rearranged form of bare monoclinic HfO2(001), then modified (O replaced by 2 Cl: 5.7 per nm²), recoil ejection of HfCl4 from the surface, kick along the outward normal to the group HfCl4 as a whole with ligands that it shared with its neighbours, which has 1 Hf-O and 2 Cl-Hf bonds to the surface and whose Hf lies 1.98 Å below the highest atom, 1.06 nm² cell at 0 K, one trajectory after a recoil of 3.703 eV | r2SCAN molecular dynamics (remark: may be off, as the trajectory didn't conserve energy well) | HfCl4 displacement along the outward normal at t = 38.04 fs 0.53 Å | HfCl4 displacement along the outward normal at t = 83.04 fs 1.01 Å | HfCl4 displacement along the outward normal at t = 152.04 fs 1.51 Å | HfCl4 displacement along the outward normal at t = 233.04 fs 2.01 Å | HfCl4 displacement along the outward normal at t = 320.03 fs 2.51 Å | HfCl4 displacement along the outward normal at t = 407.03 fs 3.01 Å